Calculated properties

At the hybrid DFT (HSE06) level, Na1 O6 Sb1 Sr1 Zr1 (F-43m) shows a calculated E_g of 5.5 eV.

At the DFT (r2SCAN) level, Pd2 Te2 Y5 (Cmce) (remark: the magnetic order is undecided) shows a magnetic moment of 0.0 μ_B/atom.

At the hybrid DFT (HSE06) level, Ca3V2O8 (R-3m) shows a calculated E_g of 5.1 eV. In the lab, Ca3V2O8 (R3c) shows an optical gap of 3.5 eV (fundamental absorption boundary, optical absorption).

At the DFT (r2SCAN) level, cubic zirconium dioxide (211) (Fm-3m) shows a surface formation energy of 1.4 J/m2. In experiments on ZrO2 (amorphous), the mean surface energy is 0.5 J/m² (surface in air, drop solution calorimetry).

At the DFT (r2SCAN) level, ilmenite cadmium metastannate (0001) shows a surface formation energy of 0.7 J/m2.

At the a learned potential (on structures that it relaxed and DFT didn't) level, Ge1 O4 Ti1 (Cmmm) (ion: Cu, by: interstitial, directions: 1) shows an E_m (Cu_i, lowest-barrier path, MLIP) of 0.194 eV.

According to DFT (r2SCAN), B20 PdAl (201) has a WF of 4.8 eV.

At the r2SCAN+rVV10 level, the (110) surface of AlSb (F-43m) shows a valence band maximum below the vacuum level of 5.1 eV. Experimentally, it has an ionisation energy of 5.22 eV (single crystal, (110) face, 2e+17 carriers per cm³, 300 K, p-type, photoemission threshold).

At the hybrid DFT (HSE06) level, Nb1 O4 V1 (Pbcn) shows a calculated min. direct gap of 1.93 eV, a crystallographic density D_x of 5.38 g/cm3 and a formation energy with respect to competing phases of 54 meV atom⁻¹.

At the the study of a defect (r2SCAN, against HSE06's band edges) level, the point defect Ni_i in fergusonite lutetium niobate shows a defect formation energy at mid-gap under the most favorable growth conditions of 1.52 eV and an energy to form the interstitial from its elemental reservoir at a mid-gap Fermi level of 1.52 eV.

According to DFT (r2SCAN), reidite (ZrSiO4) (I41/a) has a crystallographic density D_x of 5.15 g/cm3, a formation energy with respect to competing phases of 69 meV atom⁻¹ and an E_coh per atom of 6.95 eV/atom. In experiments on it, the density is 5.16 g/cm³ (reidite, scheelite type).

According to DFT (r2SCAN), the point defect V_Mn⁰ in Ir2 Mn1 Ti1 (Fm-3m) has a change in total supercell magnetisation on introducing a vacancy of -5.5 Bohr magnetons.